(101)-oriented LaCo₂Ge₂ surface in #139, 3.8 Å thick / revPBE / surface energy 1.31 J/m²
akimotoite (MgSiO₃), (101̄1)-oriented surface, 3.9 Å thick / PET-MAD-S 1.6+D3(BJ) (machine-learned potential) / surface energy 1.93 J/m²
MnP-type NiSi in Pnma, (100) surface, 5.1 Å film / GGA-PBEsol (remark: doubtful: it includes the strain energy of another functional's geometry) / surface energy 2.58 J/m²
(001)-oriented VW₂Si₆ surface in #71, 14.3 Å thick / GGA-PBEsol / surface energy 3.04 J/m²
(112̄0)-oriented Nb₂CN surface in #156, 6.5 Å thick / GGA-PBE (remark: doubtful: it includes the strain energy of another functional's geometry) / surface energy 1.47 J/m²
(112̄0)-oriented ordered PbS₀.₅Se₀.₅ surface in #166, 6.4 Å thick / GGA-PBEsol / surface energy 0.61 J/m²
Mg4Ni3 in C2/m, (001) surface, 10.7 Å film / PET-OMat-S (machine-learned potential) / surface energy 0.81 J/m²
In2PAs in P3m1, (11-20) surface, 8.4 Å film / revTPSS (remark: doubtful: it includes the strain energy of another functional's geometry) / surface energy 0.43 J/m²
(001)-oriented MgO surface in #225, 4.2 Å thick / PBE+D3(BJ) (remark: doubtful: it includes the strain energy of another functional's geometry) / surface energy 1.34 J/m²; vs experiment: surface energy 1.2 J/m² ((001) face, extrapolated to 0 K)
(112̄0)-oriented ordered AlP₀.₅As₀.₅ surface in #160, 5.9 Å thick / DFT-LDA (remark: doubtful: it includes the strain energy of another functional's geometry) / surface energy 1.07 J/m²
(010)-oriented Li₂SbNbO₆ surface in #38, 6.6 Å thick / MACE-MPA-0 (machine-learned potential) / surface energy 0.14 J/m²
(112̄0)-oriented ordered SnSe₀.₂Te₀.₈ surface in #166, 8.8 Å thick / r²SCAN (remark: doubtful: it includes the strain energy of another functional's geometry) / surface energy 0.23 J/m²
MgCd3O4 in Cm, (010) surface, 5.3 Å film / GGA-PBE / surface energy 0.82 J/m²
anatase TiO2 in I41/amd, (110) surface, 6.7 Å film / MACE-MPA-0 (machine-learned potential) / surface energy 1.17 J/m²; vs experiment: TiO2 (anatase, I41/amd): mean surface energy 0.7 J/m²
WRu in R-3m, (11-20) surface, 8.3 Å film / WC (remark: doubtful: it includes the strain energy of another functional's geometry) / surface energy 2.99 J/m²
(001)-oriented TiIrSi₂ surface in #11, 18.1 Å thick / DFT-LDA (remark: doubtful: it includes the strain energy of another functional's geometry) / surface energy 2.16 J/m²